First-principles data

Crystal; Symmetry; Functional; Minimum distance from Li to its nearest neighbors [Å]; Longest Li–X distance (X = first-shell neighbor) [Å]
K2Li4LuScSb4; C2/m, no. 12; HSE06; 2.635; 2.709
β-Li3TaO4; C2/c; HSE06; 2.031; 2.234
LiCdI3; C2/m, no. 12; HSE06+D3; 2.837; 3.087